{"formula": "Fe + In system (two neutral atoms in free space)", "case": "lowest state identified, atoms colliding head-on, vs. initial relative kinetic energy", "xc": "scalar-relativistic MP2", "remark": "not checked against measurements", "distance of closest approach (at 1 eV) [Å]": 2.080, "distance of closest approach (at 3 eV) [Å]": 1.893, "distance of closest approach (at 100 eV) [Å]": 1.099, "distance of closest approach (at 300 eV) [Å]": 0.844}